Task: estimate the r²SCAN+rVV10 result for AsLiMg2S4Sc2 (C2/m).
Answer: net magnetization 0.00 μB per atom

Q: What does r²SCAN+rVV10 give for HfTa2Te2 (I4mm)?
A: The net magnetization is 0.00 μB per atom.

Q: What does DFT (r2SCAN) give for InN3Nd2 (Pnma) (remark: 4f moments left out)?
A: The net magnetization is 0.00 μB per atom.

Q: What does hybrid DFT (HSE06) give for TlPbZrNbO6 (R3m)?
A: The net magnetization is 0.00 μB per atom.